First-principles data

dissociative ionization of gas-phase CoOCl by electron impact to give CoCl⁺ + O + 2e⁻ by ωB97M-V//ωB97X-D3(BJ) (remark: not checked against measurements; unsure, as CCSD(T) disagrees) -> 0 K thermochemical threshold energy 12.60 eV
gaseous MoCl4⁻, quartet, anion of: molybdenum tetrachloride by B2GP-PLYP-D3(BJ)//ωB97X-D3(BJ) (remark: the doublet is spin-contaminated, so the true gap may differ much) -> electronic energy of the doublet relative to the quartet 0.49 eV
free pair of neutral scandium and chromium atoms, lowest state found, E(AB) − E(A) − E(B) by scalar-relativistic CCSD(T) (remark: not checked against measurements) -> interaction potential at an internuclear distance of 0.25 Å 5961.1 eV, interaction potential at an internuclear distance of 0.3 Å 3865.5 eV, interaction potential at an internuclear distance of 0.35 Å 2588.3 eV, interaction potential at an internuclear distance of 0.4 Å 1800.1 eV, interaction potential at an internuclear distance of 0.45 Å 1300.5 eV, interaction potential at an internuclear distance of 0.5 Å 969.7 eV
monoclinic HfO2 in P21/c, C on O's site next to Sr on Hf's site, charge +2, at a 3-fold site of O, C1 symmetry by r2SCAN meta-GGA -> average distance between the defect C atom and 2 neighboring O atoms 1.324 Å, net μ_spin 0 μ_B
(111) facet of Y2O3 in the bixbyite structure, hydroxylated to 3.1 bridging OH per nm², Cl atom (in Cl3Hf; bonded to Hf; accepting an H bond from O) of the adsorbed product of the step O-H* + HfCl4 → O-HfCl3* + HCl, surface concentration Γ = 0.52 nm⁻² by PBEsol ΔSCF on r2SCAN+rVV10 geometries (remark: not checked against measurements; the product may have lower forms) -> Cl 2p3/2 binding energy shift relative to Cl bonded to Hf in gas-phase HfCl4 -3.11 eV
bare Cu(111), reaction HfCp(NMe2)3 → Hf(C5H5)(NMe2)2* + NMe2* (HfCp(NMe2)3 = (cyclopentadienyl)tris(dimethylamido)hafnium) at a full inhibitor layer of CF3COOH (bound by CF3COOH → C2O2F3* + ½ H2; 6.1 per nm²), 1.48 nm² cell by rev-vdW-DF2//r2SCAN+rVV10 (remark: not checked against measurements; a lower path may exist; from a constrained structure, not a true saddle; the adsorbed precursor is ionized, so this holds only at about one per cell; the inhibitors move aside, over an unknown barrier) -> ETS − EIS, with the adsorbed state as initial state (IS) 6.39 eV
a free-standing (101) film of 5 cation layers cut from tetragonal (P42/nmc) ZrO2, indexed on a 3.6 × 3.6 × 5.2 Å cell, with 4 HF taken up on each face per 45 Å² cell by one-shot HSE06 on r2SCAN+rVV10 orbitals and geometries (remark: this method missed its lab check; sensitive to the arrangement of H; the k-mesh can miss a band edge) -> depth of the bulk valence band maximum below the average of the two surface vacuum levels 8.12 eV
gas-phase dissociative electron attachment e⁻ + GaMe3(PMe3) → GaMe2(PMe3)⁻ + CH3 by B2GP-PLYP-D3(BJ)//ωB97X-D3(BJ) (remark: not checked against measurements) -> 0 K thermochemical threshold energy 2.83 eV
IrCl3(ads) → IrCl2(ads) + Cl(ads) on the Ir(111) surface by optB88-vdW//rev-vdW-DF2 (remark: the same calculation in rev-vdW-DF2 missed its lab check; it probably has a faster way to split) -> energy barrier for the surface reaction from the adsorbed initial state 0.36 eV, transition-state energy relative to the gas-phase reactant -4.21 eV
gaseous CuCl(NH3)⁻, doublet, anion of: amminechlorocopper by ωB97X-D3(BJ) -> Cu–Cl distance 2.125 Å, Cu–N distance 1.951 Å, Cl–Cu–N interatomic angle 180 deg
Ge in Fd-3m, cleavage through a sheet of interstitial H in the (111) plane, 3.58 H per nm² or 1 per 2 primitive cells of the plane, neutral cell, cut between atomic planes 2.46 Å apart by r2SCAN+rVV10 on r2SCAN geometries (remark: not checked against measurements; may be of another magnetic state; less certain, as the guest may lift the face's reconstruction) -> segregation energy per H atom from the bulk to the relaxed fracture surface (negative for an embrittler) -2.30 eV, relative change in relaxed W_sep vs. the pure crystal -50.7 %, ideal work of separation to form two relaxed surfaces 1.278 J m⁻²
amorphous indium gallium zinc oxide with an atomic ratio of In:Ga:Zn = 2:1:2, Ga atom (bonded to 4 O; 3.50 Å from the defect) at an O vacancy holding one H (charge -1; as H on metal; the missing O was bonded to 2 In, 1 Ga and 1 Zn; nearest metals Zn at 1.9 Å, In at 2.0 Å, In at 2.5 Å, Ga at 2.6 Å and Zn at 3.2 Å) by HSE06 on r2SCAN geometries (remark: such values missed their lab check; a learned potential made the glass; metals trap two of the electrons, and in HSE06 such forms are almost never as stable as charge +1) -> ⁷¹Ga quadrupole coupling C_Q (eQV_zz/h) 9.6 MHz